| formula | case | theory | remark | result |
|---|---|---|---|---|
| reaction of HCl with Si(OH)2F–OSiH3 (model compound for SiO2) that cleaves the Si–O linkage in aqueous solution | 3 more waters included explicitly, 1 mol dm⁻³ etchant with its components already associated, proceeds associatively, not by the lowest path found | ωB97M-V/C-PCM//B3LYP-D4 | this method missed its lab check | overall free-energy barrier ΔG‡ (25 °C, largest climb from the reactants or any earlier minimum) 88.3 kJ/mol |
| OH⁻-induced splitting of Si(CH3)(NH2)2-NHSiH3 (SiCN model cluster) at its Si–N bond under aqueous conditions | explicit solvation by 3 further H2O, 1 mol dm⁻³ etchant, by an associative mechanism | ωB97M-V/C-PCM//B3LYP-D4 | this method missed its lab check; ωB97M-V's Si-N barriers are far below those from measured etch rates | overall free-energy barrier ΔG‡ (25 °C, largest climb from the reactants or any earlier minimum) 86.6 kJ/mol; common logarithm of the transition-state theory (TST) rate per bond per second in 1 molar etchant at 25 °C -2.4 |
| the aqueous cleavage of the Ge-Ge bond of Ge(GeH3)F2-GeH3 (a cluster model of germanium) by HF2⁻ | 3 further explicit waters, etchant at 1 mol/L, an alternative to the lowest path found, associative path | ωB97M-V/SMD//B3LYP-D4 | this method missed its lab check; rough, as a constrained structure stands in for a saddle; ωB97M-V's barriers for Ge and SiGe are far above those from measured etch rates | overall free-energy barrier ΔG‡ (25 °C, largest climb from the reactants or any earlier minimum) 132.4 kJ/mol |
| the aqueous cleavage of the Si-O bond of Si(OH)F2-OSiH3 (a cluster model of SiO2) by F⁻ | 1 further explicit water, etchant at 1 mol/L, associative path | ωB97M-V/SMD//B3LYP-D4 | this method missed its lab check; with so few waters the separated reactants lie too high, so the etchant seems too reactive | overall free-energy barrier ΔG‡ (25 °C, largest climb from the reactants or any earlier minimum) 80.8 kJ/mol; common logarithm of the transition-state theory (TST) rate per bond per second in 1 molar etchant at 25 °C -1.4; Eyring log(k2/M⁻¹ s⁻¹) per bond at 25 °C and infinite dilution 8.5 |
| neutral Si–N hydrolysis of Si(NH2)(OH)2-NH2 (Si3N4 cluster model) in water | neat H₂O, 3 added explicit H₂O, associative route other than the lowest-lying one located | PBE0-D3(BJ)/SMD//B3LYP-D4 | this method missed its lab check; ωB97M-V's Si-N barriers are far below those from measured etch rates | overall free-energy barrier ΔG‡ (25 °C, largest climb from the reactants or any earlier minimum) 51.6 kJ/mol |
| cleavage of the Si–Si bond in the Si cluster model Si(OH)F2-SiH3 by HF in water | 3 additional explicit water molecules, 1 M etchant, associative pathway, not the lowest path found | r2SCAN-D4/SMD//B3LYP-D4 | this method missed its lab check | overall free-energy barrier ΔG‡ (25 °C, largest climb from the reactants or any earlier minimum) 87.7 kJ/mol |
| aqueous cleavage of the Si-O bond of Si-OH at a corner of the cube Si8O12, whose other corners bear H (a cluster model of SiO2) by HF with H3O⁺ | explicit solvation by 3 extra waters, 1 molar etchant in preassociated form, associative channel | PBE0-D3(BJ)/SMD//B3LYP-D4 | this method missed its lab check | overall free-energy barrier ΔG‡ (25 °C, largest climb from the reactants or any earlier minimum) 74.5 kJ/mol; lg(k/s⁻¹) per bond from Eyring theory at 25 °C and c(preassociated etchant) = 1 mol/L -0.3 |
| Si-O bond-breaking step in PSG wet etching by water alone (cluster model SiF3-OPO(OH)2) | neat H₂O, associative path, 3 added explicit H₂O | ωB97M-V/SMD//B3LYP-D4 | this method missed its lab check | overall free-energy barrier ΔG‡ (25 °C, largest climb from the reactants or any earlier minimum) 16.0 kJ/mol; log10(k_Eyring/s⁻¹) per bond at 25 °C in pure water 10.0 |